First-principles data

With r2SCAN ΔSCF on r2SCAN+rVV10 geometries, we obtain for a Mo atom (bonded to 4 N) of intact adsorbed Mo(NtBu)2(NMe2)2 on non-crystalline Al$_{2}$O$_{3}$ carrying 7.2 OH per nm² of surface (coverage 0.45 per nm²) (remark: not checked against measurements; one small patch, and a learned potential made the glass; the surface is metastable, as it has a lower form; at best metastable, as a reacted form is lower; a bond of the surface opens; less sure for a transition metal in a compound) a core-level Mo 3d5/2 binding-energy shift (relative to Mo bonded to 4 N in gaseous Mo(NtBu)2(NMe2)2) of 0.69 eV, an initial-state part of the Mo 3d5/2 shift (relative to Mo bonded to 4 N in gaseous Mo(NtBu)2(NMe2)2) of 1.37 eV and a final-state (screening) part of the Mo 3d5/2 shift (relative to Mo bonded to 4 N in gaseous Mo(NtBu)2(NMe2)2) of -0.68 eV.
Calculations on a Mo atom (bonded to 2 O and 2 Cl, and to O of the surface) of intact adsorbed MoO2Cl2 on hydroxylated anatase TiO2(001), with 4.7 terminal OH per nm² (coverage 0.78 per nm²) with PBEsol ΔSCF on r2SCAN+rVV10 geometries (remark: not checked against measurements; the real surface's full reconstruction is left out; less sure, as electrons probably drifted into a level that the hole pulls down; less sure for a transition metal in a compound) yield a core-level Mo 3d5/2 binding-energy shift (relative to Mo bonded to 2 O and 2 Cl in gaseous MoO2Cl2) of -1.23 eV.